DFT results

Compound  Symmetry  Case  Functional  Remark  Result
quartz (silicon dioxide)  P3_221  C substitutional on Si complexed with a Zr substitutional on Si (CSi–ZrSi), net charge 0 e  r²SCAN  -  Bader charge of Si (one atom 3.2 Å from the defect's centre) 3.23 e; Bader charge of Si (one atom 3.5 Å from the defect's centre) 3.22 e; Bader charge of Si (mean over 2 atoms 3.8 Å from the defect's centre) 3.23 e; Bader charge of O (one atom 4.1 Å from the defect's centre) -1.61 e; Bader charge of Si (one atom 4.1 Å from the defect's centre) 3.22 e; Bader charge of Si (one atom 4.7 Å from the defect's centre) 3.22 e
clean Si(100)-p(2×2) surface with asymmetric dimers  -  surface Si atom (bonded to 3 Si, and to O of the adsorbate; 0.4 Å below the adsorbate-free surface's top heavy atom) beside intact adsorbed SiMe3(OMe), adsorbate coverage of 0.85 per nm²  r2SCAN on r2SCAN+rVV10 geometries  at best metastable, as a reacted form is lower  Bader charge of Si (ground state) 0.27 e; Bader charge of Si (with the core hole, counting its charge) -0.48 e
bare β-Ga2O3 (010) surface  -  Si atom (in C3H9Si; bonded to 3 C, and to O of the surface) of the adsorbed product of the step SiMe3(NMe2) → SiMe3* + NMe2*, adsorbate coverage of 0.73 per nm²  r2SCAN on r2SCAN+rVV10 geometries  the surface is metastable, as it has a lower form; the product may have lower forms  Bader charge of Si (ground state) 2.89 e; Bader charge of Si (with the core hole, counting its charge) 2.18 e; adsorbate's gain of Bader electrons with the core hole (which overstates the charge transfer) 0.26
bare Si0.5Ge0.5(100) slab with surface dimers buckled in a p(2 × 2) pattern  -  surface Si atom (bonded to 3 Ge, and to N of the adsorbate; 0.4 Å below the adsorbate-free surface's top heavy atom) beside reacted SiMe2(NMe2)2 (split into C4H12NSi (on Ge and Si) and C2H6N (on Si)), adsorbate coverage of 0.82 per nm²  r2SCAN on r2SCAN+rVV10 geometries  one random arrangement of the alloy; other products may be lower  Bader charge of Si (ground state) 1.11 e; Bader charge of Si (with the core hole, counting its charge) 0.35 e
clean (010) face of orthorhombic NiSi (Pnma, shortest axis b)  -  surface Si atom (bonded to 4 Ni, and to O and Ru of the adsorbate; 0.2 Å above the adsorbate-free surface's top heavy atom) beside reacted RuO4 (split into O3Ru (on Ni and Si) and O (on Si)), adsorbate coverage of 0.89 per nm²  r2SCAN on r2SCAN+rVV10 geometries  the thin slab distorts; the surface is metastable, as it has a lower form; other products may be lower  Bader charge of Si (ground state) 1.43 e; Bader charge of Si (with the core hole, counting its charge) 0.80 e
amorphous Si3N4 with 4.3 NH2 and 4.3 NH per nm²  -  surface Si atom (bonded to 3 N, and to F of the adsorbate; 1.8 Å below the adsorbate-free surface's top heavy atom) beside reacted hexafluorobutadiene (split into C4F5 (on N) and F (on Si)), coverage 0.86 per nm²  r2SCAN on r2SCAN+rVV10 geometries  one small patch, and a learned potential made the glass; the surface is metastable, as it has a lower form; other products may be lower  Bader charge of Si (ground state) 3.11 e; Bader charge of Si (with the core hole, counting its charge) 3.08 e
H-terminated 4H-SiC(0001) (one H per surface Si)  -  surface Si atom (bonded to 3 C, and to O of the adsorbate; level with the adsorbate-free surface's top heavy atom; one of 2 alike) beside reacted O3 (split into OH (with H from the slab, on Si) and HO2 (with H from the slab, on Si)), adsorbate coverage of 1.02 per nm²  r2SCAN on r2SCAN+rVV10 geometries  other products may be lower  Bader charge of Si (ground state) 2.89 e; Bader charge of Si (with the core hole, counting its charge) 2.14 e; range of the initial-state Si 2p3/2 shifts over the like atoms (highest less lowest) 0.28 eV